InCo (C2/m) by DFT-HSE06 => computed energy gap 0.00 eV
Ni2Pd2CoFe5 (P4/mmm), -1% equibiaxial strain in (001) by PET-OMat-S (machine-learned potential) => atomic volume 12.1 A^3/atom